First-principles data

formula	space group	system	functional	remark	result
Ca4Ge2O	P21/m	-	r2SCAN meta-GGA	-	calculated band gap 0.00 eV
Ti5Te4	I4/m	(110) surface	r²SCAN+rVV10	-	surface energy 0.60 J/m2
monoclinic Na3InBi2	#14	-	r²SCAN+rVV10	without spin-orbit coupling	calculated band gap 0.00 eV
LiCoAs	P4/nmm	-	r²SCAN+rVV10	-	volume 13.8 Å³/atom
anatase titanium dioxide	#141	ion: O, by: vacancy, directions: 3	a search for hops corrected in HSE06 (with a learned potential, which alone relaxed some or all structures)	-	migration barrier for O by vacancies in all three directions, by HSE06 1.62 eV
cubic TiTa3N4	#221	-	r2SCAN meta-GGA	-	shear modulus 153 GPa; Young's modulus 399 GPa
tetragonal MgPd5Te	#123	-	r2SCAN meta-GGA	-	density 9.56 g/cm³; energy above competing phases -46 meV/atom; cohesive energy 3.96 eV/atom; states at Fermi level 0.31 per eV per atom
inverse perovskite Sr3GeO(1 0 0) surface	#62	-	r²SCAN+rVV10	-	ionization potential 1.95 eV
cubic Ba16O15Te	#229	-	r²SCAN, harmonic	-	lowest optical phonon at Γ (negative if imaginary) by r2SCAN -62 cm⁻¹; highest phonon at Γ without the LO shift by r2SCAN 392 cm⁻¹; lowest phonon among the waves that double the cell (negative if imaginary) by r2SCAN -35 cm⁻¹; most imaginary phonon (negative, or 0 if there is none) by r2SCAN -62 cm⁻¹; top of the phonon spectrum by r2SCAN 439 cm⁻¹
orthorhombic ZrNi5B2(1 0 3) surface	#71	-	RPBE	-	adsorption energy of H by RPBE -0.66 eV; adsorption energy of O by RPBE -1.21 eV; adsorption energy of H less that of O by RPBE 0.55 eV
zincblende cadmium selenide	-	-	the study of doping limits (r²SCAN, against HSE06's band edges)	-	p-type doping limit above the valence-band top -0.16 eV; n-type doping limit below the conduction-band bottom -1.00 eV; lower doping limit -1.00 eV
weberite-type Na2Te2O7	-	-	r²SCAN+rVV10	-	density 5.06 g/cm³; energy above competing phases -52 meV/atom; cohesive energy 3.91 eV/atom
triclinic CuV(PO4)2(1 0 1) surface	#2	-	r²SCAN+U+rVV10	-	surface energy 1.03 J/m2
tetragonal AgCuInGaTe4(1 0 0) surface	#82	-	r²SCAN+rVV10	-	surface energy 0.71 J/m2
BaInBi	Pnma	(101) surface	r2SCAN meta-GGA	on (101), O next to Ba, H to In	energy of H2O's fragments side by side in r2SCAN -1.37 eV
monoclinic ZnSnP4O12	#15	-	r2SCAN meta-GGA	-	magnetic moment 0.00 μB/atom